Q: What does hybrid DFT (HSE06) give for Ba1 Mg1 S2 (Cmcm, no. 63)?
A: The formation energy is -1.93 eV/atom.